Simulation summary

crystal; symmetry; system; lab value; method; computed band gap [eV]
Cd4ZnS4Se; Imm2; (010) surface, 6.1 Å film; -; HSE06; 2.43
Am4AsP3; Pm-3m; -; -; HSE06; 0.00
Li2BaSrSb2; P-3m1; -; -; LDA; 0.60
Zr6C2N; -; (101) surface slab, about 10 Å thick ({301} on the underlying tetragonal axes), with B for the outermost C; -; HSE12s; 0.00
yttrium fluoride (YF3); P-3c1; (0001) face, 6.9 Å film; -; HSE06; 9.11
LaMn3Ge2 (10-10) surface; P63/mmc; 3.5 Å film; -; HSE06; 0.00
Ge2SnN4; R3m; -; -; r2SCAN+D3(BJ); 1.38
Nb3WMo2; -; (001) film, about 14 Å thick ({110} on the underlying cubic axes); -; HSE06; 0.00
rock-salt indium phosphide; Fm-3m; -; InP (phase not stated): band gap 1.4 eV (77 K, optical); HSE06; 0.00
Hf5NbRh4 (110) surface; P4/mmm; 7.0 Å film; -; vdW-DF2; 0.00
La5FeAg2; Pbam; (010) surface, 12.2 Å film; -; HISS+SOC; 0.00
Ti2Cu3Al (100) surface; Cmmm; 4.1 Å film; -; BEEF-vdW; 0.00
In6AlGa3P2As8; C2; -; -; HSE06; 0.91
BaSrPbV2O8; R3m; -; -; HSE06; 5.02
Hf3Ti2In3; P63/mcm; (10-10) surface, 14.2 Å film; -; HSE12s; 0.00
NaBaAgSnSe4; I-4; (100) surface, 3.7 Å film; -; N12-SX; 2.78